Simulation summary

- unsupported (101) nanosheet comprising 8 cationic layers of orthorhombic Pca21-ZrO₂, polar axis: c, adsorbate: O as peroxide, atoms added per face per cell: 1, cell area: 37 Å²: HSE06 on r2SCAN+rVV10 geometries (remark: not checked against measurements; it may have no barrier to the lower form; only metastable; the k-mesh can miss a band edge) IP of the P+ surface 4.59 eV, ionisation potential at the negatively polarised face 7.67 eV, EA (positive polar face) 1.86 eV, EA of the negatively polarized surface 4.95 eV, calculated band gap Eg (counting any surface states) 2.73 eV
- unsupported (001) nanosheet comprising 6 cationic layers of orthorhombic Pca21-HfO₂, bulk polarization along c, both surfaces with 1 HF adsorbed apiece per 26 Å² cell, surface polarity assigned as cleaved: HSE06 on r2SCAN+rVV10 geometries (remark: not checked against measurements; the film left that phase as it relaxed, and what it became depends on the search; sensitive to the arrangement of H; the k-mesh can miss a band edge) ionisation potential at the negatively polarised face 8.51 eV, EA of the negatively polarized surface 2.72 eV
- unsupported (001) nanosheet comprising 6 cationic layers of orthorhombic Pca21-Hf₀.₅Zr₀.₅O₂, polar axis along c, alternating Hf/Zr layers, uptake of 4 H₂O per 26 Å² on each face, face polarity labels taken from the as-cut slab: HSE06 on r2SCAN+rVV10 geometries (remark: not checked against measurements; the film left that phase as it relaxed, and what it became depends on the search; some molecules are loosely bound and turn easily; sensitive to the arrangement of H; the k-mesh can miss a band edge) ionisation potential at the negatively polarised face 7.50 eV, EA of the negatively polarized surface 2.61 eV